1. PtPdSi (space group I-4m2), neutral V_{Pd} defect, supercell size: 24 atoms: r²SCAN density of states within about 0.4 eV of the Fermi level 0.374 states/eV per atom
2. ZrMoS4 (space group P-6m2): r²SCAN density of states within about 0.4 eV of the Fermi level 0.149 states/eV per atom
3. Ta2NbN3 (space group Pmc21): optB88-vdW density of states within about 0.4 eV of the Fermi level 0.123 states/eV per atom
4. Co3NiSi8 (space group Pm-3m), Ru_{Ni} defect, sublattice concentration 1/4: r²SCAN density of states within about 0.4 eV of the Fermi level 0.303 states/eV per atom
5. Cu2AgSn (space group Fm-3m): r²SCAN density of states within about 0.4 eV of the Fermi level 0.206 states/eV per atom
6. TiVO4 (space group Cmmm), neutral v_{O} defect (next to 2 Ti and 1 V), supercell size: 24 atoms: GGA-PBE density of states within about 0.4 eV of the Fermi level 0.476 states/eV per atom, spin polarisation near the Fermi level 86.59 %, net spin moment of the cell 5.998 μB, largest spin moment on one atom 1.434 μB
7. VNbS4 (space group P-6m2), Ru_{Nb} defect, sublattice concentration 1/4: rVV10 density of states within about 0.4 eV of the Fermi level 0.351 states/eV per atom, spin polarisation near the Fermi level -21.68 %, net spin moment of the cell 3.933 μB, largest spin moment on one atom 0.866 μB
8. LiCo3Fe3Si3Ge (space group R3m): GGA-PBE density of states within about 0.4 eV of the Fermi level 0.763 states/eV per atom, spin polarisation near the Fermi level -44.32 %, largest spin moment on one atom 1.773 μB, energy of mixing from LiCo3Fe3Ge4 and LiCo3Fe3Si4 in the R3m structure 3.502 meV/atom
9. B2 CaTl, Hf_{Ca} defect, dopant: Hf, 12.5%: r2SCAN+D3(BJ) (remark: doubtful) density of states within about 0.4 eV of the Fermi level 0.490 states/eV per atom
10. B2 CoFe (space group Pm-3m), Pd_{Co} defect, dopant: Pd, 12.5%: GGA-PBE (remark: doubtful) density of states within about 0.4 eV of the Fermi level 0.805 states/eV per atom, spin polarisation near the Fermi level -63.13 %
11. V3CN2 (space group P-3m1), neutral C vacancy, 24-atom cell: GGA-PBEsol density of states within about 0.4 eV of the Fermi level 0.747 states/eV per atom
12. Nb2MoCN2 (space group P-6m2), Ru substituting for Mo, 1 in 4: GGA-PBE density of states within about 0.4 eV of the Fermi level 0.392 states/eV per atom
13. RuCuAl4 (space group I422), Ga_{Al} defect, sublattice concentration 1/16: optB88-vdW density of states within about 0.4 eV of the Fermi level 0.489 states/eV per atom
14. MgSnSb2 (space group R3m): MS2 density of states within about 0.4 eV of the Fermi level 0.171 states/eV per atom
15. YAgMg (space group P31m): r2SCAN+D3(BJ)-ATM density of states within about 0.4 eV of the Fermi level 0.809 states/eV per atom
16. TaNbS4 (space group P-3m1), Br_{S} defect (site 1 of 4), dopant: Br, 12.5%: r²SCAN density of states within about 0.4 eV of the Fermi level 0.477 states/eV per atom
17. AuCu2AsS4 (space group P-42m): GGA-PBEsol density of states within about 0.4 eV of the Fermi level 0.442 states/eV per atom
18. BaAlGe (space group P-6m2): revPBE+D3(BJ) density of states within about 0.4 eV of the Fermi level 0.524 states/eV per atom
19. Hf2ZrCN2 (space group P3m1): optB88-vdW density of states within about 0.4 eV of the Fermi level 0.279 states/eV per atom
20. TaZrS4 (space group P2/m): LDA density of states within about 0.4 eV of the Fermi level 0.381 states/eV per atom
21. Ta3NbC4 (space group P-6m2), Cl substituting for C (next to 5 Ta), 1 in 16: GGA-PBEsol density of states within about 0.4 eV of the Fermi level 0.384 states/eV per atom
22. Re2RuB2 (space group P4/mbm), W_{Re} defect, dopant: W, 12.5%: r²SCAN density of states within about 0.4 eV of the Fermi level 0.538 states/eV per atom
23. In6Te7Se (space group R3m), far pair: r2SCAN+D3(BJ) (remark: doubtful) density of states within about 0.4 eV of the Fermi level 0.218 states/eV per atom
24. C15 TaV2 (space group Fd-3m), neutral v_{V} defect, supercell size: 24 atoms: LAK (remark: doubtful: the average over energy may be far from the value at the Fermi level itself, and can even change the other way) density of states within about 0.4 eV of the Fermi level 0.962 states/eV per atom